Simulation summary

With scalar-relativistic r²SCAN, we obtain for the isolated neutral Nb–Xe diatomic system (positive sign corresponds to δ+ on Xe, lowest electronic state obtained) a dipole moment (1.4 Å apart) of -0.27 D, a dipole moment (1.5 Å apart) of -0.55 D, a dipole moment (1.6 Å apart) of -0.55 D, a dipole moment (1.8 Å apart) of -0.36 D, a dipole moment (2 Å apart) of 0.03 D and a dipole moment (2.2 Å apart) of 0.54 D.
Calculations on an isolated pair of neutral V and Rh atoms (lowest electronic state found, positive if the Rh end is positive) with scalar-relativistic r²SCAN yield a dipole moment (0.25 Å apart) of -0.08 D, a dipole moment (0.3 Å apart) of 1.09 D, a dipole moment (0.35 Å apart) of -0.36 D, a dipole moment (0.4 Å apart) of -1.99 D, a dipole moment (0.45 Å apart) of -3.73 D and a dipole moment (0.5 Å apart) of 1.85 D.
Calculations on gaseous [InMe3]2 with PBE0-D3(BJ) yield a dipole moment of 0.01 D, a HOMO energy of -7.14 eV, a calculated HOMO-LUMO gap of 6.60 eV, a zero-point energy of 558.4 kJ/mol, a standard entropy at 298 K of 581 J/(mol K) and a harmonic wavenumber of the strongest infrared band of 572 cm-1.
Calculations on gaseous Ta(NtBu)Br (name: bromo(tert-butylimido)tantalum) with ωB97M-V without VV10//ωB97X-D3(BJ) (remark: a ground state's spin is unsure; spin-contaminated) yield a dipole moment of 1.28 D.
Calculations on gaseous WCl4I with ωB97X-D3(BJ) yield a dipole moment of 0.39 D.
With rev-vdW-DF2, we obtain for gaseous Al(C14H26N3)(Me)2 (C14H26N3 has SMILES CC(C)(C)NCc1ccc(CNC(C)(C)C)[n-]1) (from the crystal with space group P-1, 2 formula units per primitive cell) a dipole moment of 1.60 D, a mean Al-N bond length of 2.129 Å and a mean Al-C bond length of 1.987 Å.
Calculations on the isolated neutral Ru–Cd diatomic system (positive sign corresponds to δ+ on Cd, lowest electronic state obtained) with scalar-relativistic r²SCAN yield a dipole moment (0.35 Å apart) of 1.32 D, a dipole moment (0.4 Å apart) of -1.66 D, a dipole moment (0.45 Å apart) of -2.31 D, a dipole moment (0.5 Å apart) of -2.66 D, a dipole moment (0.6 Å apart) of -3.65 D and a dipole moment (0.7 Å apart) of -3.82 D.
With scalar-relativistic r²SCAN, we obtain for the isolated neutral Sr–In diatomic system (positive sign corresponds to δ+ on In, lowest electronic state obtained) a dipole moment (0.3 Å apart) of -2.07 D, a dipole moment (0.35 Å apart) of -3.48 D, a dipole moment (0.4 Å apart) of -0.53 D, a dipole moment (0.45 Å apart) of -2.12 D, a dipole moment (0.5 Å apart) of -1.59 D and a dipole moment (0.6 Å apart) of -2.84 D.
With PBE0-D3(BJ), we obtain for gaseous GaEt a dipole moment of 0.55 D, a HOMO energy of -5.45 eV, a calculated HOMO-LUMO gap of 4.08 eV, a zero-point energy of 164.7 kJ/mol, a standard entropy at 298 K of 299 J/(mol K) and a harmonic wavenumber of the strongest infrared band of 457 cm-1.
With PBE0-D3(BJ), we obtain for gaseous [Ti(NMe2)4]2 a dipole moment of 0.00 D, a HOMO energy of -5.72 eV, a calculated HOMO-LUMO gap of 5.22 eV, a zero-point energy of 1715.4 kJ/mol, a standard entropy at 298 K of 1021 J/(mol K) and a harmonic wavenumber of the strongest infrared band of 2965 cm-1.
With ωB97M-V without VV10//ωB97X-D3(BJ), we obtain for gaseous Al(OAc)3 (name: tris(acetato)aluminium) a dipole moment of 0.17 D.
With ωB97M-V without VV10//ωB97X-D3(BJ), we obtain for gaseous TiCl4(CO) (name: carbonyltetrachlorotitanium) a dipole moment of 1.61 D.
Calculations on the isolated neutral Se–I diatomic system (positive sign corresponds to δ+ on I, lowest electronic state obtained) with scalar-relativistic r²SCAN yield a dipole moment (2.2 Å apart) of 0.86 D and a dipole moment (2.4 Å apart) of 0.59 D.
Calculations on gaseous MoOClF3 with ωB97X-D3(BJ) yield a dipole moment of 0.51 D.
Calculations on gaseous Al(CH3CH(CH2)CH3)Cl2 with PBE0-D3(BJ) yield a dipole moment of 2.51 D, a HOMO energy of -8.23 eV, a calculated HOMO-LUMO gap of 7.39 eV, a zero-point energy of 326.7 kJ/mol and a standard entropy at 298 K of 423 J/(mol K).
With ωB97X-D3(BJ), we obtain for gaseous Al(CH3N(CH3)NH)(CH3)2 a dipole moment of 2.86 D.
Calculations on gaseous MoH(cyclo[CH2CHCHCHCHCHCH])(OSi(OH)(OSiH3)2)(CO)2 with ωB97X-D3(BJ) yield a dipole moment of 4.90 D.
With scalar-relativistic r²SCAN, we obtain for the isolated neutral Nb–Mo diatomic system (positive sign corresponds to δ+ on Mo, lowest electronic state obtained) a dipole moment (0.3 Å apart) of 0.40 D, a dipole moment (0.35 Å apart) of 0.55 D, a dipole moment (0.4 Å apart) of -1.27 D, a dipole moment (0.45 Å apart) of -0.19 D, a dipole moment (0.5 Å apart) of -0.09 D and a dipole moment (0.6 Å apart) of -0.79 D.
With PBE0-D3(BJ), we obtain for gaseous Pd(PF3)4 a dipole moment of 0.00 D, a HOMO energy of -8.03 eV, a calculated HOMO-LUMO gap of 6.98 eV, a zero-point energy of 107.6 kJ/mol, a standard entropy at 298 K of 642 J/(mol K) and a harmonic wavenumber of the strongest infrared band of 898 cm-1.
Calculations on an isolated pair of neutral Na and As atoms (lowest electronic state found, positive if the As end is positive) with scalar-relativistic r²SCAN yield a dipole moment (1.8 Å apart) of -5.56 D, a dipole moment (2 Å apart) of -6.23 D, a dipole moment (2.2 Å apart) of -5.94 D and a dipole moment (2.4 Å apart) of -6.42 D.
With ωB97M-V without VV10//ωB97X-D3(BJ), we obtain for gaseous HfCl4 (name: hafnium tetrachloride) a dipole moment of 0.00 D.
With scalar-relativistic r²SCAN, we obtain for the isolated neutral H–Cr diatomic system (positive sign corresponds to δ+ on Cr, lowest electronic state obtained) a dipole moment (0.6 Å apart) of 0.93 D, a dipole moment (0.7 Å apart) of 1.08 D, a dipole moment (0.8 Å apart) of 1.21 D, a dipole moment (0.9 Å apart) of 1.34 D, a dipole moment (1 Å apart) of 1.46 D and a dipole moment (1.1 Å apart) of 1.62 D.
With ωB97M-V without VV10//ωB97X-D3(BJ), we obtain for gaseous BMe2(NEtMe) (name: (ethylmethylamino)dimethylborane) a dipole moment of 1.30 D.
Calculations on gaseous Co(NH2NH)Cp with ωB97X-D3(BJ) yield a dipole moment of 3.24 D.
Calculations on gaseous SnCl3(NH2) (name: amidotrichlorotin) with ωB97M-V without VV10//ωB97X-D3(BJ) yield a dipole moment of 2.42 D.
Calculations on the isolated neutral Be–Cu diatomic system (positive sign corresponds to δ+ on Cu, lowest electronic state obtained) with scalar-relativistic r²SCAN yield a dipole moment (0.35 Å apart) of -0.25 D, a dipole moment (0.4 Å apart) of -0.51 D, a dipole moment (0.45 Å apart) of -0.81 D, a dipole moment (0.5 Å apart) of -1.12 D, a dipole moment (0.6 Å apart) of -1.46 D and a dipole moment (0.7 Å apart) of -2.23 D.
Calculations on gaseous BHMe (name: hydrido(methyl)boron) with ωB97M-V without VV10//ωB97X-D3(BJ) yield a dipole moment of 1.20 D.
With PBE0-D3(BJ), we obtain for gaseous [Zr(NH2)4]2 a dipole moment of 2.00 D, a HOMO energy of -6.39 eV, a calculated HOMO-LUMO gap of 5.77 eV, a zero-point energy of 529.0 kJ/mol, a standard entropy at 298 K of 594 J/(mol K) and a harmonic wavenumber of the strongest infrared band of 662 cm-1.
Calculations on the isolated neutral S–Te diatomic system (positive sign corresponds to δ+ on Te, lowest electronic state obtained) with scalar-relativistic r²SCAN yield a dipole moment (0.7 Å apart) of -0.10 D, a dipole moment (0.8 Å apart) of 0.80 D, a dipole moment (0.9 Å apart) of 0.79 D, a dipole moment (1 Å apart) of 0.35 D, a dipole moment (1.1 Å apart) of -0.13 D and a dipole moment (1.2 Å apart) of -0.43 D.
With PBE0-D3(BJ), we obtain for gaseous Al(CH3CH(CH2)CH3)2Cp a dipole moment of 0.81 D, a HOMO energy of -5.97 eV, a calculated HOMO-LUMO gap of 5.65 eV, a zero-point energy of 856.6 kJ/mol and a standard entropy at 298 K of 560 J/(mol K).
With ωB97M-V without VV10//ωB97X-D3(BJ), we obtain for gaseous HfH (name: hafnium monohydride) a dipole moment of 1.37 D.
Calculations on gaseous V(SH)4 with PBE0-D3(BJ) yield a dipole moment of 0.01 D, a HOMO energy of -7.66 eV, a calculated HOMO-LUMO gap of 4.11 eV, a zero-point energy of 97.0 kJ/mol, a standard entropy at 298 K of 413 J/(mol K) and a harmonic wavenumber of the strongest infrared band of 435 cm-1.